With DFT (PBEsol), we obtain for Ag3O4U (space group I4/mmm, no. 139) a V/N of 14.4 Å3/atom.

With DFT (PBEsol), we obtain for CNbV (space group R3m, no. 160) a ΔE_f of -0.43 eV atom⁻¹.

Calculations on NW (space group Pnma, no. 62) with HSE06 hybrid DFT yield a density of states within about 0.2 eV of the Fermi energy of 0.295 states/eV per atom.

With r2SCAN meta-GGA, we obtain for ordered ScSe0.5Te0.5 (space group C2/m, no. 12) a lattice parameter along the a axis of 6.928 angstrom, a unit-cell parameter b of 4.003 angstrom, a lattice parameter c of 6.983 angstrom, a ρ_calc of 5.388 g cm⁻³, an avg. NN distance r_NN of 2.769 angstrom and a mean nearest-neighbour (NN) distance of tellurium for a coordination number of 6 of 2.997 angstrom.

With DFT (PBEsol), we obtain for HfTa2TiN2 (space group Pm) a longitudinal acoustic velocity (polycrystalline average) of 5.766 km/s, a v_t (polycrystal) of 3.263 km/s and a θ_D from elastic constants of 456.9 K.

Calculations on CrMoNi8 (space group P4/m) with DFT (PBEsol) yield a lowest optical phonon frequency at Γ (imaginary shown as negative) of 160.3 cm-1.

With AM05, we obtain for ordered Na0.5Li0.5BeBi (space group P-3m1, no. 164) a V/N of 20.9 Å3/atom.

With HSE06+D3, we obtain for Cl3F (space group Cmc21, no. 36) (under 8 GPa pressure) a V/N of 18.0 Å3/atom.

With TASK, we obtain for CuInS4Si (space group I-4, no. 82) (remark: doubtful) a direction-averaged hole mass m_h (harmonic mean) of 1.629 m0.

With DD-r2SCANH, we obtain for C4CuInN4 (space group P-43m, no. 215) a calculated band gap of 6.67 eV.

Calculations on C3Ta4Ti2 (space group P31m, no. 157) with r2SCAN meta-GGA yield a V/N of 13.5 Å3/atom.

Calculations on MoNi2Pt (space group I4/mmm, no. 139) with PET-OMat-S (machine-learned potential) yield a lowest optical phonon frequency at Γ (imaginary shown as negative) of 142.2 cm-1.

Calculations on BeCd2ZnTe4 (space group R3m) (+2% biaxial strain in the (0001) plane) with HSE06 hybrid DFT yield a calculated band gap of 1.88 eV.

Calculations on Au2Ta3 (space group I4/mmm, no. 139) with DFT (PBEsol) yield a density of states within about 0.4 eV of the Fermi energy of 0.592 states/eV per atom.

Calculations on Mg3N2 (space group P63/mmc, no. 194) (-0.75% isotropic strain within the (0001) plane) with SevenNet-0 (machine-learned potential) (remark: without LO-TO splitting) yield a maximum zone-center phonon frequency (no LO-TO splitting) of 629 cm-1.

Calculations on Ba3Y (space group Cmmm, no. 65) with DFT-LDA yield a V/N of 44.4 Å3/atom.